gas-phase dissociation P(tBu)Cl2⁺ → P(tBu)Cl⁺ + Cl | ωB97M-V//ωB97X-D3(BJ) (remark: not checked against measurements) | dissociation energy at 0 K 2.53 eV
the aqueous cleavage of the Si-Si bond of Si(OH)-Si across the dimer of a nine-atom cage cut from Si(100) and capped with H (a cluster model of silicon) by HF2⁻, 3 further explicit waters, etchant at 1 mol/L, associative path | ωB97M-V/C-PCM//B3LYP-D4 (remark: this method missed its lab check; the change with temperature is unreliable) | log10 of the Eyring rate per bond in s⁻¹ (80 °C, 1 mol/L of etchant) 3.8
4-layer stack of InSe in AbbA BccB CbbC BaaB stacking, stacking listed bottom to top, anions in uppercase | rev-vdW-DF2 (remark: not checked against measurements) | lattice constant (fixed at the lone layer's) 4.035 Å | interlayer binding energy (per interface) 15.75 meV/Å² | electrostatic potential step (vacuum above minus below) -14.0 mV | out-of-plane 2D polarization (positive upward) -0.124 pC/m
a-Ga-Zn-O (cation ratio Ga:Zn = 5:1), Ga atom (bonded to 5 O; 3.59 Å from the defect) at interstitial H (charge +1; as a hydroxyl; nearest metals Ga at 2.5 Å, Zn at 2.6 Å, Ga at 2.8 Å, Ga at 3.4 Å and Zn at 3.5 Å) | DFT-r2SCAN (remark: not checked against measurements; a learned potential made the glass; includes a lasting rearrangement of the glass; without the cell's charged background, about 0.2 eV higher per unit of positive charge; with the core hole its sign may differ) | initial-state Ga 1s binding-energy shift (relative to its element's mean in the defect-free film) -0.20 eV | initial-state Ga 1s binding-energy shift (relative to the same atom without the defect) 0.02 eV